Computed values

reaction Mo(CH2CHCH2)Cp(CO)2* + O* → Mo(cyclo[CCHCHCHCH])(CH2CHCH2)(CO)2* + OH* on Mo(321) by optB88-vdW//rev-vdW-DF2 (remark: the same calculation in rev-vdW-DF2 missed its lab check; the barrier may be far too high, as the path may not begin at the reactant's lowest pose) -> transition-state energy relative to the separately adsorbed reactants 3.01 eV